Computed values

amorphous InGaZnO4, Zn atom (bonded to 5 O; 3.98 Å from the defect) at an O vacancy holding two H (charge 0; as two H on metals; the missing O was bonded to 2 In and 1 Ga; nearest metals In at 2.0 Å, Ga at 2.0 Å, In at 2.9 Å, Ga at 3.6 Å and Ga at 3.9 Å)
functional: DFT (r2SCAN)
remark: such values missed their lab check; a learned potential made the glass; includes a lasting rearrangement of the glass
⁶⁷Zn NMR quadrupolar coupling parameter C_Q: 22.2 MHz
electric-field-gradient (EFG) asymmetry η: 0.69